Calculated properties

According to r²SCAN, the (310) surface of Zr6P2O (C2/m) has a WF of 3.70 eV.

At the GGA-PBEsol level, the (110) surface of antiperovskite Cr3GaN (Pm-3m) (no spin) shows a WF of 4.37 eV.

According to RPBE, a (012) slab of CoNi<sub>3</sub>Ge<sub>4</sub> (P2<sub>1</sub>/m) (ISPIN = 1) has a WF of 4.43 eV.

At the r²SCAN level, a (310) slab of VCr (Pm-3m) shows a WF of 3.71 eV.

According to r²SCAN+rVV10, the (012) surface of Ca3Pd2Al9 (Immm) has a WF of 3.50 eV.

At the r²SCAN+rVV10 level, a (210) slab of antiperovskite Sr<sub>3</sub>SnO shows a WF of 2.77 eV.

According to r²SCAN, a (201) slab of ErIrSi (Pnma) has a WF of 3.67 eV.

At the DFT-LDA level, a (010) slab of LaPd<sub>3</sub>Pt<sub>2</sub> (Cmmm) shows a WF of 3.35 eV.